When substitutional tungsten on the zirconium site (next to 6 N) in tetragonal HfZr₃CN₃ in #99 (sublattice concentration 1/12) is calculated with r²SCAN+SOC, the density of states within about 0.4 eV of the Fermi level is 0.288 states/eV per atom.

When hexagonal niobium diselenide in #194 is calculated with HSE06+D3(BJ), the density of states within about 0.4 eV of the Fermi level is 0.480 states/eV per atom.